Calculated properties

We ran DFT-HSE06 on interstitial Cr in zinc-blende SiGe (space group F-43m) (an ordered alloy, charge +1, spin 5/2, about Td symmetry, nucleus: Ge with 4 Si at 2.40 to 2.46 Å and 1 Cr at 2.82 Å, 2.82 Å from the atom with the most spin, mean of 6 alike) and found that its integrated spin magnetization in the atom's Voronoi volume is 0.047 electrons, its local s-channel spin population (PAW-sphere projection) is 0.001 electrons, its integrated p spin density inside the atomic PAW sphere is 0.010 electrons and its d contribution to the site's PAW-sphere spin magnetisation is 0.004 electrons.
When the reaction Hf* + 4 F* + 2 CH3OH(g) → Hf vacancy + HfF2(OCH3)2(g) + 2 HF(g) at a top Hf atom (originally bonded to 6 F) on (-111) surface of HfF4 (periodic surface cell, 1.78 nm² in area) is calculated with ωB97M-V//r2SCAN+rVV10 (remark: r2SCAN+rVV10 missed its lab check on which materials etch), the overall reaction energy, normalized per atom removed is 3.70 eV.
When an O atom (bonded to 1 In and 3 Zn; 2.96 Å from the defect) at an O vacancy holding one H (charge +1; as H on metal; the missing O was bonded to 4 Zn; nearest metals Zn at 1.9 Å, Zn at 2.0 Å, Zn at 2.0 Å, Zn at 2.6 Å and In at 3.0 Å) in a-InZnO (In:Zn = 1:5) is calculated with DFT-r2SCAN (remark: not checked against measurements; a learned potential made the glass; without the cell's charged background, about 0.2 eV higher per unit of positive charge; with the core hole its sign may differ), the initial-state O 1s core-level binding energy shift relative to the O average in the defect-free film is -0.04 eV and the O 1s binding energy shift in the initial-state approximation, relative to the same atom without the defect is -0.01 eV.
When an O atom (bonded to 2 In, 1 Ga and 1 Zn; 2.76 Å from the defect) at an O vacancy holding one H (charge -1; as H on metal; the missing O was bonded to 1 In, 1 Ga and 1 Zn; nearest metals In at 1.9 Å, Ga at 2.0 Å, Zn at 2.4 Å, In at 2.5 Å and Ga at 3.0 Å) in amorphous In-Ga-Zn oxide (In:Ga:Zn = 3:2:1) is calculated with HSE06 on r2SCAN geometries (remark: such values missed their lab check; a learned potential made the glass; it may ionize in a larger cell; metals trap two of the electrons, and in HSE06 such forms are almost never as stable as charge +1; includes a lasting rearrangement of the glass), the ¹⁷O quadrupolar coupling constant C_Q is -3.13 MHz.
We ran DFT-HSE06 on an Au_Sb center in orthorhombic Sb2Se3 (space group Pnma, #62) (4c Wyckoff site, 6 Se neighbors, mean distance 2.95 Å) (remark: spin-orbit coupling matters here, and is left out; less sure for a partly filled d or f shell; a charge may not be stable) and found that its (0/4+) level relative to the valence band maximum is 0.23 eV, its (0/4+) level's depth below the conduction band minimum is 1.21 eV, its (-/0) level relative to the valence band maximum is 0.62 eV, its (-/0) level's depth below the conduction band minimum is 0.82 eV, its (2-/-) level relative to the valence band maximum is 0.71 eV and its (2-/-) level's depth below the conduction band minimum is 0.74 eV.
We ran HISS on a Ge vacancy with added 2 H near the interface of pseudomorphic Si0.5Ge0.5 on Si(001) (3.5 Å into the Si0.5Ge0.5 from interface 1) (remark: one site in one model; one charge is only metastable; the same calculation in HSE06 missed its lab check) and found that its (-1/-2) charge transition level above the VBM of Si0.5Ge0.5 is 0.99 eV.
We ran DFT-r2SCAN on an O atom (bonded to 3 Ga; 3.12 Å from the defect) at interstitial H (charge +1; as a hydroxyl; nearest metals Ga at 2.3 Å, Ga at 2.4 Å, Ga at 2.7 Å, Ga at 2.9 Å and Ga at 3.0 Å) in amorphous Ga-Zn oxide (Ga:Zn = 5:1) (remark: such values missed their lab check; a learned potential made the glass) and found that its ¹⁷O quadrupolar coupling constant C_Q is 4.78 MHz and its asymmetry ηQ of the quadrupole coupling tensor is 0.58.
When monoclinic (P21/c) HfO2 with S on 6.25% of the anion sites (stress-free, Hf32O60S4 cell) is calculated with DFT-HSE06 (remark: not checked against measurements), the calculated Eg (counting any defect levels) is 3.80 eV.
We ran r2SCAN molecular dynamics on one impact of a neutral 25 eV Ar atom on fluorinated (-111) surface of monoclinic HfO2, carrying 18.3 F per nm², after 2.3 exchanges per nm², each of an O for 2 F (perpendicular impact on a slab at 0 K, lateral offsets of 1.32 Å from F lying 1.0 Å above the uppermost host atom and 0.56 Å from Hf lying 0.5 Å below it, depth positive below that atom) (remark: one trajectory, not a mean) and found that its projectile depth after 1.2 fs is -3.96 angstrom, its projectile depth after 7.1 fs is -3.31 angstrom, its projectile depth after 13 fs is -2.67 angstrom, its projectile depth after 19 fs is -2.04 angstrom, its projectile depth after 26.9 fs is -1.35 angstrom and its projectile depth after 32.9 fs is -1.00 angstrom.
We ran TASK on a near-interface oxygen vacancy in the a-Al2O3/SnO(001) stack (3-coordinated site (all Al) in amorphous Al2O3, 2.6 Å away from interface 2) (remark: one site in one model; one charge is only metastable; the same calculation in HSE06 missed its lab check) and found that its (+1/0) charge transition level above the VBM of SnO is -0.38 eV.
When a Ga atom (with a share of the trapped electrons; neighbours O at 1.87, 1.92 and 1.98 Å; nearest metal Ga at 2.56 Å; 1.45 Å from the defect) at an O vacancy (charge 0; the missing O was bonded to 2 Ga and 1 Zn; nearest metals Ga at 1.4 Å, Ga at 1.6 Å, Zn at 2.4 Å, Ga at 3.1 Å and Ga at 3.3 Å) in a-GaZnO (Ga:Zn = 2:1) is calculated with HSE06 ΔSCF on r2SCAN geometries (remark: not checked against measurements; a learned potential made the glass), the ΔBE(Ga 2p) relative to the Ga mean in the defect-free film is -0.13 eV.
When the reaction O-SiHCl2* + H2 → O-SiH2Cl* + HCl (co-reactant's ligand exchange; following O-H* + SiHCl3 → O-SiHCl2* + HCl; the grafted Si is bonded to one O of the surface) on hydroxylated α-cristobalite SiO2(101) (single silanols, 4.9 OH/nm²) (simulation box cross-sectional area: 1.63 nm2) is calculated with r2SCAN+rVV10, the saddle-point distance R(H···Cl) of the bond formed in the reaction is 1.90 angstrom, the saddle-point distance R(Si···H) of the bond formed in the reaction is 1.77 angstrom, the H-H distance at the transition state (a bond that the reaction breaks) is 0.84 Å, the TS bond length of the scissile Si-Cl bond is 2.64 angstrom and the lower bound on the magnitude of the TS imaginary frequency is 410 cm⁻¹.
We ran RPBE//rev-vdW-DF2 on the reaction AlH3(N(CH3)3)* → AlH3* + N(CH3)3* on Al-terminated Al3Ta(110) precovered with 7.2 Br per nm² (slab area 1.4 × 10⁻¹⁴ cm² per cell) (remark: the layer has a lower arrangement that the search missed; the surface itself rearranges; may include a further rebuilding of the surface; the saddle is mainly another motion than the bond's breaking; it binds differently on the clean surface) and found that its ETS(covered) − ETS(clean), both relative to the gas phase is 1.05 eV.
When the gas-phase protolysis Ir(cod)Cp + HCl → Ir(cod)Cl + CpH (cod: 1,5-cyclooctadiene) is calculated with ωB97M-V on a saddle from the learned potential OrbMol-v2 (remark: not checked against measurements; DFT didn't confirm this saddle), the singlet transition-state energy without ZPE relative to the free reactants is 97.5 kJ mol⁻¹.
When C on O's site next to Si on Hf's site in HfZrO4 (space group Pc) (polar orthorhombic phase, Hf and Zr in alternate (001) planes, charge +1, spin 1/2, on the O site with 2 Hf and 1 Zr at a mean 2.11 Å, about C1 symmetry, nucleus: Si with 3 O at 1.65 to 1.70 Å and 1 C at 1.85 Å, part of the defect, 1.85 Å from the atom with the most spin) is calculated with DD-PBE0 on HSE06 geometries (remark: the isotropic part lacks core polarization), the isotropic hyperfine constant a(²⁹Si) is 43.5 MHz and the axial component b of the ²⁹Si hyperfine tensor (A∥ = a + 2b) is -2.99 MHz.
We ran HSE06 on r2SCAN+rVV10 geometries on polar orthorhombic (Pca21) Hf0.5Zr0.5O2 with Al on 6.25% of the cation sites and F on 3.12% of the anion sites (stress-free, one quasi-random Hf15Zr15Al2O62F2 cell, lowest unconstrained path found for polarization reversal in 32 formula units) and found that its calculated Eg (at the transition state) is 5.64 eV.
When rock salt Al0.67Sc0.33N with C on 2.08% of the anion sites and O on 2.08% of the anion sites (stress-free, one quasi-random Al32Sc16CN46O cell) is calculated with DFT-r2SCAN (remark: not checked against measurements), the cell length a is 4.222 angstrom.
When a Ti_Al center in Mo3Al (space group Pm-3n, #223) is calculated with RPBE on r2SCAN geometries (remark: not checked against measurements), the dissolution energy of Ti with elemental bulk Ti and Al as reference states is 0.83 eV.
We ran DFT-r2SCAN on the bound Cl–vacancy pair, with the vacancy on the Ti site, in TiAlN2 (space group I41/amd, #141) (Cl next to 6 N and 3 Ti and 1 Al, one Al atom moved from its own site to a site of Ti, including the vacancy's formation, Cl taken from HCl with release of H2, removed Ti referred to the pure element) (remark: not checked against measurements) and found that its dissolution energy neglecting zero-point vibrations is 8.99 eV and its zero-point-corrected energy of solution ΔE_sol is 9.01 eV.
When an O atom (bonded to 2 Ga and 1 Zn; 3.24 Å from the defect) at an O vacancy holding one H (charge +1; as H on metal; the missing O was bonded to 1 Ga and 3 Zn; nearest metals Zn at 1.6 Å, Ga at 2.3 Å, Zn at 2.5 Å, Ga at 3.0 Å and Zn at 3.2 Å) in amorphous InGaZnO_x (In/Ga/Zn molar ratio 1/3/6) is calculated with LAK on r2SCAN geometries (remark: such values missed their lab check; a learned potential made the glass), the ¹⁷O quadrupolar coupling constant C_Q is 4.25 MHz.
We ran rev-vdW-DF2 on the reaction W(C6H6)* → W(cyclo[CCHCHCHCHCH])* + H* on W(110) and found that its length of the breaking C-H bond in the transition state is 1.68 angstrom, its magnitude of the imaginary frequency at the transition state in the rigid-slab approximation is 1090 cm⁻¹, its transition-state net Bader charge of the adsorbate is -1.48 e and its change in forward activation energy on including zero-point energy is -0.17 eV.
When an excess nitrogen atom in a-Al60Ti40 (one simulation cell, preferred (lowest-energy) site, with Ti at 1.94, 1.98, 2.11, 2.12, 2.14 Å, ZPE neglected) is calculated with PBEsol on rescaled r2SCAN geometries (remark: not checked against measurements; a learned potential made the glass), the solution energy E_sol at the lowest-energy site (per atom, referenced to N2 gas) is -3.07 eV.
We ran a mean-field microkinetic model on r2SCAN+rVV10//rev-vdW-DF2 (worse than guessing on published processes) on thermal atomic layer deposition of NiSi on the Ni/Si-terminated NiSi(010) surface (axes b < a < c) using Ni(allyl)Cp followed by SiH4 (doses: 10 Pa for 2 s then 100 Pa for 10 s, with 5 s purges) (remark: this model missed its lab check; growth from the precursor alone may be false; the precursor already loosens a ligand as it lands; the model has no sink for the precursor's carbon, so any that stays limits growth; saturation is unsure, as dense layers rebuild the surface; self-limited growth, off the film's composition, with solid SiC favoured) and found that its net growth per cycle (GPC) of Ni at 100 °C is 5.3 atoms/nm², its net growth per cycle (GPC) of Si at 100 °C is 11 atoms/nm², its net growth per cycle (GPC) of Ni at 300 °C is 0.16 atoms/nm² and its net growth per cycle (GPC) of Si at 300 °C is 0.32 atoms/nm².
When an H atom (neighbours Ga at 1.55 Å (which has 3 O), Zn at 1.98 Å (4 O); nearest O at 2.41 and 2.62 Å) at an O vacancy with one H 2.1 Å away (charge 0; as H on metal; the missing O was bonded to 2 In, 1 Ga and 1 Zn; the metals nearest to the vacant site are In at 1.7 Å, In at 1.8 Å, Ga at 2.5 Å, Zn at 2.6 Å and Zn at 3.2 Å) in amorphous InGaZnO_x (In/Ga/Zn molar ratio 2/1/3) is calculated with HSE06 on r2SCAN geometries (remark: not checked against measurements; a learned potential made the glass; this form is never the stable one in HSE06), the ¹H isotropic hyperfine coupling constant is 33.9 MHz, the smallest-magnitude principal value of the ¹H hyperfine tensor is 31.3 MHz, the principal value of A(¹H) with the second-largest magnitude is 32.0 MHz and the A_max(¹H) (hyperfine principal value of largest magnitude) is 38.3 MHz.
We ran DFT-r2SCAN on an extra Hf atom in amorphous W64B20N16 (relaxed from the largest voids, mean over sites) (remark: a learned potential made the glass) and found that its Bader partial charge of hafnium at rest, not at the saddle point is 1.84 e, its atoms-in-molecules (AIM) volume of Hf at its stable site is 11.8 Å^3, its magnetic moment on Hf at its relaxed site is 0 μB and its nearest-neighbor distance of Hf in the relaxed structure is 2.10 angstrom.
We ran a mean-field microkinetic model on r2SCAN+rVV10//rev-vdW-DF2 (worse than guessing on published processes) on thermal ALD of Mo2N on Mo/N-terminated β-Mo2N(001) from Mo(N(CH3)2)4, then N2H4 (doses: 10 Pa for 2 s then 100 Pa for 10 s, with 5 s purges) (remark: this model missed its lab check; the model lacks some of a nitride's states, so a lack of growth may be false; the model has no sink for the precursor's carbon, so any that stays limits growth; saturation is unsure, as dense layers rebuild the surface; no growth of Mo2N, with solid C favoured; that may be false, as this functional puts deposition too far uphill) and found that its net growth per cycle (GPC) of Mo at 100 °C is 0.00 atoms/nm², its net growth per cycle (GPC) of N at 100 °C is 0.00 atoms/nm², its net growth per cycle (GPC) of Mo at 200 °C is 0.038 atoms/nm² and its net growth per cycle (GPC) of N at 200 °C is 0.038 atoms/nm².
When the reaction AlCl3* → AlCl2* + Cl* on Al-terminated γ-TiAl(110) precovered with 8.8 CH3 per nm² (slab area 1.37 × 10⁻¹⁴ cm² per cell) is calculated with harmonic transition-state theory on r2SCAN+rVV10//rev-vdW-DF2 (remark: the same calculation in rev-vdW-DF2 missed its lab check on clean surfaces' barriers; the surface itself rearranges; the layer rearranges into a lower form than its reference; the layer has a lower arrangement that the search missed; counts from the reactant's rearranged layer; the search may have missed a lower arrangement of the layer; may include a further rebuilding of the surface; the layer is metastable; no saddle, and the path may rise further; the slab's lower magnetic state isn't used; may be too fast, as any rise to the separated fragments isn't counted), the decadic logarithm of the forward rate coefficient in s⁻¹ at 200 °C is 11.1, the decadic logarithm of the forward rate coefficient in s⁻¹ at 300 °C is 11.3 and the decadic logarithm of the forward rate coefficient in s⁻¹ at 400 °C is 11.5.
When N_O–Ag_Zn in ZnO (charge 0, spin 1, about C1 symmetry, nucleus: Zn with 3 O at 1.95 Å and 1 N at 2.08 Å, 2.08 Å from the atom with the most spin) is calculated with DFT-HSE06 (remark: the ground state is unsure; the isotropic part lacks core polarization), the ⁶⁷Zn Fermi contact parameter a is -8.57 MHz and the axial hyperfine parameter b(⁶⁷Zn) (where A∥ = a + 2b) is 4.32 MHz.
We ran r2SCAN+rVV10 on a single Bi adatom at a B step (with a triangular microfacet) of Ag(111) and found that its relative energy of the lower-edge step site (terrace = 0) is -0.613 eV.
We ran harmonic transition-state theory on RPBE//rev-vdW-DF2 on the reaction SiHCl3* → SiHCl2* + Cl* on Si-terminated tetragonal WSi2(112) precovered with 8.0 Cl per nm² (1.24 nm² cell) (remark: the surface itself rearranges; the layer rearranges into a lower form than its reference; the layer has a lower arrangement that the search missed; counts from the reactant's rearranged layer; the top may be too high, as its layer is in a higher form than the reactant's; may include a further rebuilding of the surface; the reactant is unbound in this method, so this means little) and found that its decadic logarithm of the forward rate coefficient in s⁻¹ at 200 °C is -39.3, its decadic logarithm of the forward rate coefficient in s⁻¹ at 300 °C is -30.3 and its decadic logarithm of the forward rate coefficient in s⁻¹ at 400 °C is -24.1.
When the reaction Si2H6* → SiH3SiH2* + H* on Si-terminated PtSi(011) (axes b < a < c) precovered with 4.4 PF3 per nm² (slab area 1.58 × 10⁻¹⁴ cm² per cell) is calculated with harmonic transition-state theory on RPBE//rev-vdW-DF2 (remark: the layer has a lower arrangement that the search missed; the barrier may be too high, as the path starts above the reactants' lowest state; counts from the reactant's rearranged layer; the top may be too high, as its layer is in a higher form than the reactant's; the search may have missed a lower arrangement of the layer), the decadic logarithm of the reactive sticking coefficient at 300 °C in the absence of blocking by the layer is -24.8.
We ran TASK on an O vacancy near the SiO2/strained-Si0.75Ge0.25(110) interface, strain set by Si (2-coordinated site (all Si) in amorphous SiO2, 3.4 Å away from interface 2) (remark: one site in one model; one charge is only metastable; its rebonding leaves an atom further out short of a bond; the same calculation in HSE06 missed its lab check) and found that its (+2/0) charge transition level above the VBM of Si0.75Ge0.25 is -0.89 eV.